Calculations on the removal of one surface atom as SiCl4(g) on initially bare α-quartz SiO2(0001), closed by siloxane bridges, after replacing 3.5 O per nm² by 2 Cl each (1.44 nm² cell) with r2SCAN+rVV10 (remark: not checked against measurements; a rebuilt layer, which a real surface needn't reach; an upper bound) yield a removal energy (at the easiest site found, with any ligands taken from the surface) of 6.56 eV.
With HSE06 on r2SCAN geometries, we obtain for 90° Shockley partial dislocation with an Ge interstitial in Ge (space group Fd3̄m) (Burgers vector 1/6⟨112⟩, line along ⟨110⟩, glide plane (111), core structure: glide set, with the single-period reconstruction, one defect per 16.1 Å of line) (remark: not checked against measurements; an electronic state is unsure) a most stable charge state (at the core, Fermi level at mid-gap) of 0.00 e, a most stable charge state (in the bulk, Fermi level at mid-gap) of 0.00 e, a transition level above the bulk valence band (0/-2, at the core) of 0.54 eV and a transition level above the bulk valence band (+2/0, in the bulk) of 0.34 eV.